With r2SCAN on HSE06 geometries, we obtain for W on In's site in InGaZnO4 (P2/m) (Ga and Zn ordered in rows, charge +2, spin 1/2, on the In site with 6 O at a mean 2.19 Å, about Ci symmetry, nucleus: W with 6 O at 1.92 to 2.04 Å, part of the defect and with the most spin) (remark: sensitive to the k-mesh) a spin-up minus spin-down electron count in the atom's Voronoi cell of 0.737 electrons. With RPBE//rev-vdW-DF2, we obtain for the reaction Ir(CH2CHCHCH2)Cp(g) + 4/3 O3(g) → Ir(s) + CpH(g) + 5/6 CH2CHCHCH2(g) + 2/3 CO2(g) + 4/3 O2(g) (remark: this method missed its lab check, putting depositions too far uphill) a ΔEel for the reaction of -5.27 eV, a reaction free energy at 200 °C with each gas at 1 bar of -6.49 eV, a reaction free energy at 300 °C with each gas at 1 bar of -6.74 eV and a reaction free energy at 400 °C with each gas at 1 bar of -6.99 eV.